Computed values

1. an O vacancy near the interface of amorphous SiO2 on amorphous InGaZnO4 (model 2), 4.4 Å into the amorphous SiO2 from interface 2, at a site bonded to 2 Si: HISS (remark: one site in one model; the same calculation in HSE06 missed its lab check) transition level above valence band of amorphous InGaZnO4 (+2/0) 2.11 eV
2. Mg_Ga near the a-Al$_2$O$_3$/a-InGaZnO$_4$ interface, 2.3 Å into the amorphous InGaZnO4 from interface 1: HISS (remark: one site in one model; a metastable level in HSE06; the same calculation in HSE06 missed its lab check) transition level above valence band of amorphous InGaZnO4 (0/-1) 1.62 eV
3. oxygen-vacancy–hydrogen complex near the interface of an amorphous HfO$_2$ film on amorphous InGaZnO$_4$, 1.1 Å into the amorphous HfO2 from interface 1: r2SCAN (remark: one site in one model; one charge is only metastable; the passivant doesn't stay bonded at the defect; a nearby site is lower; a lower state of another sort isn't counted; includes a wider rearrangement of the stack; its depth differs with its charge; the same calculation in HSE06 missed its lab check) transition level above valence band of amorphous InGaZnO4 (+3/+2) 4.31 eV